{"formula": "capacitor at V = 0 (film: wurtzite Ga₀.₆₇Sc₀.₃₃N (0001), both electrodes: IrAl (001) with Al termination)", "case": "8 cation layers, cation-ordered alloy with the minority species in zigzag chains, CsCl-structured IrAl strained into lattice match with the film, sharp-interface monodomain model", "xc": "r2SCAN+rVV10", "remark": "not checked against measurements", "second in-plane principal strain ε_2 of the electrode lattice-matched to the film (tension positive) [%]": -4.3, "max. principal electrode strain for lattice matching to the film (tensile > 0) [%]": -0.5}
{"formula": "amorphous oxide of Ga and Zn in the atomic ratio 2:1", "case": "O atom (neighbours Ga at 1.89 Å (which has 4 O), Ga at 1.91 Å (5 O), Ga at 1.98 Å (5 O), Zn at 2.12 Å (4 O); 3.74 Å from the defect) at an O vacancy (charge +2; the missing O was bonded to 2 Ga and 1 Zn; nearest metals Zn at 2.2 Å, Ga at 2.9 Å, Ga at 3.4 Å, Ga at 3.4 Å and Zn at 3.4 Å), spectrum broadened by 1 eV, photon energies calibrated using the experimental ZnO peak", "xc": "LAK with a full core hole on r2SCAN geometries", "remark": "such values missed their lab check; a learned potential made the glass; includes a lasting rearrangement of the glass", "oxygen K-edge photoabsorption onset (defined by σ reaching 0.25 Mb) [eV]": 532.89, "O K-edge XAS centroid (528–548 eV) [eV]": 539.12, "position of the 1st of 4 absorption peaks at the O K edge [eV]": 535.1, "photon energy of O K-edge absorption peak 2 of 4 [eV]": 537.3, "O K-edge XANES peak position (peak 3 of 4) [eV]": 540.1, "O K-edge XAS peak position (4th of 4 peaks) [eV]": 542.1}
{"formula": "the aqueous cleavage of the Si-O bond of Si(OH)3-OSi(OH)2F (a cluster model of SiO2) by acid hydrolysis with H3O⁺", "case": "3 further explicit waters, etchant at 1 mol/L, associative path", "xc": "PBE0-D3(BJ)/SMD//B3LYP-D4", "remark": "this method missed its lab check; a structure keeps a stray imaginary mode; probably too high, as the hydronium must stay beside the bond", "effective activation Gibbs energy at 25 °C (maximum rise above the lowest preceding minimum, reactants included) [kJ/mol]": 89.7, "per-bond log10 TST rate (rate in s⁻¹) for 1 M etchant at T = 25 °C": -2.9}
{"formula": "zinc-blende GaAs", "sg": "F-43m", "case": "Mg on Ga's site next to interstitial H, in its lowest form at each charge", "xc": "r²SCAN", "defect relaxation volume for q = 0 [Å3]": 16.1, "biaxial strain coefficient of the defect formation energy ((001) plane, tensile positive), lowest value over all orientations, charge state 0 [meV/%]": -92, "largest (most positive or least negative) strain derivative of the formation energy among defect orientations, (001) biaxial tension, q = 0 [meV/%]": -67, "lowest slope of formation energy vs. tensile strain among defect orientations, uniaxial stress along [110], charge 0 [meV/%]": -46, "strain sensitivity of the defect formation energy under [110] uniaxial tensile stress, signed maximum over orientations (q = 0) [meV/%]": -20}
{"formula": "H₂O₂ adsorbate on Si(110) with a complete Si–H termination layer", "case": "coverage 0.80 per nm², reacted: split into 2 × OH (on Si), 1 O-O bond opened", "xc": "RPBE-D3//r2SCAN+rVV10", "remark": "not checked against measurements; other products may be lower", "E_ads for reactive adsorption from the gas phase (negative if exothermic) [eV]": -3.88}
{"formula": "α-quartz GeO2", "sg": "P3121", "case": "F on O's site next to Y on Ge's site, in its lowest form at each charge", "xc": "DD-r2SCAN", "remark": "not checked against measurements", "defect relaxation volume for q = 0 [Å3]": 20.0, "dE_f/dε for biaxial strain in the (001) plane, tension positive, q = 0 [meV/%]": -70, "lowest slope of formation energy vs. tensile strain among defect orientations, uniaxial stress along [100], charge 0 [meV/%]": -54, "strain sensitivity of the defect formation energy under [100] uniaxial tensile stress, signed maximum over orientations (q = 0) [meV/%]": 14}
{"formula": "wurtzite GaN", "case": "beryllium-calcium pair (Be_{Ga}–Ca_{Ga}), overall spin moment 1 μB when the defect charge is -1, 0 μB when it is -2", "xc": "r²SCAN", "remark": "the pair isn't bound at some charges; this method missed its lab check", "trap level E_t − E_v (−/2−) [eV]": 0.95, "trap depth E_c − E_t (−/2−) [eV]": 1.41}
{"formula": "adsorbed layer of CH₂CHCH₂ on Al-terminated Ni₂Al₃(10-11)", "case": "simulation cell of 1.21 nm² in the surface plane", "xc": "rev-vdW-DF2", "work function at an adsorbate density of 0.8 nm⁻² [eV]": 4.09, "average net Bader charge on each adsorbate at 0.8 nm^-2 [e]": -1.88, "work function at an adsorbate density of 1.7 nm⁻² [eV]": 3.90, "average net Bader charge on each adsorbate at 1.7 nm^-2 [e]": -1.37, "work function at an adsorbate density of 2.5 nm⁻² [eV]": 3.77, "average net Bader charge on each adsorbate at 2.5 nm^-2 [e]": -1.20}
{"formula": "amorphous Zr2Al2O7", "case": "reaction Zr-O + NH3 → Zr-NH2 + H-O of one molecule with one Zr-O bond, at one 2.17 Å bond picked as typical, with the attacked Zr bonded to 7 O, and the leaving O to 1 Al and 2 Zr at angles of 97° and 107° to the bond, before the molecule comes", "xc": "r2SCAN+rVV10", "remark": "a learned potential made the glass", "attacked-Zr Bader charge [e]": 2.66, "net atomic charge of the leaving O from Bader analysis [e]": -1.42}
{"formula": "the reaction CH3OH* → CH3O* + H* on Ru(10-15) precovered with 0.6 cymene per nm²", "case": "1.69 nm² cell, cymene: p-cymene", "xc": "optB88-vdW//rev-vdW-DF2", "remark": "the same calculation in rev-vdW-DF2 missed its lab check on clean surfaces' barriers; the search may have missed a lower arrangement of the layer", "E_TS − E_IS, with the adsorbed reactant as initial state [eV]": 0.51, "E_TS − E(separately adsorbed products) [eV]": 1.51}
{"formula": "bare anatase-phase TiO₂ (101) substrate", "case": "surface Ti atom (bonded to 5 O, and to O of the adsorbate; 0.6 Å below the adsorbate-free surface's top heavy atom) beside intact adsorbed AlMe2(OiPr), adsorbed at an areal density of 0.86/nm²", "xc": "PBEsol ΔSCF on r2SCAN+rVV10 geometries", "remark": "its lab check passed, but had no case like this; its calibration, in a metal, may not carry over; less sure, as electrons probably drifted into a level that the hole pulls down; less sure for a transition metal in a compound", "Ti 2p3/2 core-level binding energy (CLBE, from the surface's pre-adsorption vacuum level, aligned to one measured peak) [eV]": 462.96}
{"formula": "thermal ALD cycle Ni(CO)₄ → purge → Al(C₂H₅)₃ → purge for NiAl on the Al-terminated (100) surface of NiAl", "case": "doses: 10 Pa for 2 s then 100 Pa for 10 s, with 5 s purges", "xc": "a mean-field microkinetic model on r2SCAN+rVV10//rev-vdW-DF2 (worse than guessing on published processes)", "remark": "this model missed its lab check; growth from the precursor alone may be false; the model has no sink for the precursor's carbon, so any that stays limits growth; saturation is unsure, as dense layers rebuild the surface; unlimited, CVD-like growth from an endless supply of gas, off the film's composition, with solid C favoured; the co-reactant alone keeps depositing its own metal; the precursor alone deposits more if its residues can form a compound; not yet steady", "net per-cycle Al growth at 200 °C [atoms/nm²]": 36, "net per-cycle Ni growth at 200 °C [atoms/nm²]": 1.7}
{"formula": "ordered Hf₀.₅Zr₀.₅O₂", "sg": "No. 4", "case": "cadmium atom occupying a hafnium lattice site (Cd_{Hf}), chemically ordered alloy", "xc": "r2SCAN with HSE06 band edges", "remark": "a charge may not be stable; such peaks were too low in GaN", "peak photon energy emitted if electron capture by the -1 charge state is radiative [eV]": 4.05}
{"formula": "amorphous In-Ga-Zn-O (In:Ga:Zn = 1:4:1)", "case": "O atom (bonded to 2 Ga and 1 Zn; 3.09 Å from the defect) at an O vacancy holding one H (charge +1; as H on metal; the missing O was bonded to 1 In, 1 Ga and 1 Zn; nearest metals Ga at 1.9 Å, In at 2.2 Å, Zn at 2.2 Å, Ga at 3.4 Å and Ga at 3.6 Å)", "xc": "r²SCAN", "remark": "not checked against measurements; a learned potential made the glass; without the cell's charged background, about 0.2 eV higher per unit of positive charge; with the core hole its sign may differ", "initial-state O 1s core-level shift (CLS) from the mean O binding energy in the defect-free film [eV]": -0.10, "initial-state O 1s core-level binding energy shift relative to the same atom in the defect-free structure [eV]": 0.20}
{"formula": "aq. HO₂⁻ oxidation of GeH₂(SiH₃)-SiH₃ (Ge-Si bond, cluster model for SiGe)", "case": "with 4 extra water molecules treated explicitly, 1 mol L⁻¹ etchant, oxidation via a multistep mechanism", "xc": "r2SCAN-D4/SMD//B3LYP-D4", "remark": "this method missed its lab check", "free energy of the pre-reaction complex with respect to the isolated reactants at 25 °C [kJ/mol]": 22.5, "Gibbs energy of activation Δ‡G for TS1 measured from the isolated reactants (formation of the Si-O bond, 25 °C) [kJ/mol]": 32.7, "free energy at 25 °C of the 1st intermediate, before bond scission, taking the separated reactants as zero [kJ/mol]": 19.8, "Gibbs free energy of TS2 (Ge–Si bond cleavage) relative to the separated reactants at 25 °C [kJ/mol]": 45.2, "relative Gibbs free energy of intermediate 2 at 25 °C (bond broken and not replaced, separated reactants = 0) [kJ/mol]": 23.0, "Gibbs energy of the third transition state relative to the separated reactants (Ge-O forms, O-O breaks and H transfer, 25 °C) [kJ/mol]": 41.1}
{"formula": "Si vacancy containing 4 H atoms close to the interface between HfSiO₄ and the underlying Si(001)", "case": "d = 3.1 Å into Si, interface 1: upper Si(001)/HfSiO₄", "xc": "r²SCAN", "remark": "one site in one model; includes a wider rearrangement of the stack; the defect moves or rebonds away from this site; not checked against measurements", "energy of the passivation reaction with respect to free H₂ molecules, for a Fermi level at the center of the Si bandgap (negative values exothermic) [eV]": -1.49}